Calculations on tetragonal YGe<sub>2</sub>TaO<sub>8</sub> in I-4m2, No. 119 with r2SCAN yield a calculated max. energy gap near E<sub>F</sub> of 4.117 eV and a calculated gap between the highest occupied and lowest unoccupied levels of 4.117 eV.

Calculations on Ba4Ta2O9 in P63/m with r2SCAN yield a calculated max. energy gap near E<sub>F</sub> of 4.580 eV and a calculated gap between the highest occupied and lowest unoccupied levels of 4.580 eV.

Calculations on Ga<sub>Pt</sub> (next to 8 Al and 4 Pt) in tetragonal MnPt<sub>3</sub>Al<sub>2</sub> in P4/mmm, No. 123 (sublattice concentration 1/12) with PBEsol yield a substitutional energy of 2.11 eV.

With r2SCAN, we obtain for the (11-20) surface of hexagonal Hf<sub>2</sub>CSi in P6<sub>3</sub>/mmc, No. 194 (d<sub>slab</sub> = 4.9 Å) a calculated bandgap energy of 0.00 eV.